Calculated properties

According to DFT (r2SCAN), an O atom (bonded to 1 In and 2 Ga; 2.96 Å from the defect) at an O vacancy holding one H (charge -1; as H on metal; the missing O was bonded to 1 In, 2 Ga and 1 Zn; nearest metals Ga at 1.9 Å, Ga at 2.2 Å, In at 2.3 Å, Ga at 2.9 Å and Zn at 3.0 Å) in amorphous InGaZnO4 of low density (4.75 g/cm³) (remark: such values missed their lab check; a learned potential made the glass; metals trap two of the electrons, and in HSE06 such forms are almost never as stable as charge +1) has a ¹⁷O quadrupole coupling constant (C_Q) of 5.77 MHz and an EFG asymmetry parameter η of 0.27.